Th$_{2}$S$_{3}$ (thorium sesquisulfide) in Pnma by LDA => E$_{form}$ -2.1 eV atom⁻¹ [experiment: formation enthalpy -258.6 kcal/mol (298 K, solution calorimetry)]